First-principles data

Q: What does DFT (r2SCAN) give for In3Te2S2 [C2/m, #12]?
A: The average distance from the In site to its 6 nearest neighbors is 2.863 Å.

Q: What does DFT (r2SCAN) give for ordered InZrSe1.5S1.5 [Pm, #6]?
A: The average distance from the In site to its 6 nearest neighbors is 2.760 Å.

Task: estimate the hybrid DFT (HSE06) result for La2ScInO6 [C2/m, #12].
Answer: average distance from the In site to its 6 nearest neighbors 2.157 Å

Q: What does hybrid DFT (HSE06) give for Y3ScIn4O12 [Pm, #6]?
A: The average distance from the In site to its 6 nearest neighbors is 2.165 Å.